Simulation summary

DFT-PBEsol run on ScTaIn2As2 in F222 finished: volume = 18.9 Å3/atom